Computed values

Formula; Symmetry; Case; Functional; Remark; Isotropic ¹⁷O hyperfine constant A_iso [MHz]; ¹⁷O dipolar hyperfine coupling T (A∥ = a_iso + 2T) [MHz]; Quadrupolar coupling constant χ of oxygen-17 [MHz]; net unpaired spin inside the atomic Voronoi polyhedron [electrons]
alpha-Al2O3; R-3c; V_Al-C_Al associate, charge 0, spin 1, about C1 symmetry, nucleus: O with 4 Al at 1.86 to 2.04 Å, 9.98 Å from the atom with the most spin; PBEsol on HSE06 geometries; the ground state is unsure; -8.07; -10.4; 2.89; 0.126
o-HfO2; Pca21; Ta_Hf-C_O associate, charge 0, spin 1/2, on the O site with 3 Hf at a mean 2.10 Å, about C1 symmetry, nucleus: O with 3 Hf at 2.03 to 2.13 Å, 2.91 Å from the atom with the most spin; PBEsol on HSE06 geometries; "this charge is never the stable one; the electron may be partly the host's own"; -7.83; -2.96; 1.55; 0.019